Simulation summary

compound & symmetry & theory & result \\
\hline
orthorhombic C$_{14}$H$_9$CuN$_6$S & Ama2, #40 & r²SCAN+SOC & VB spin splitting 3 meV; valence-band spin-splitting constant 0.09 eV Å; conduction-electron spin splitting 0.00 meV \\
orthorhombic CuLaBaS$_3$ & Pnma, #62 & r²SCAN+SOC & VB spin splitting 0.00 meV; valence-band spin-splitting constant 0.00 eV Å; conduction-electron spin splitting 0.00 meV; CB spin-splitting coefficient α 0.00 eV Å \\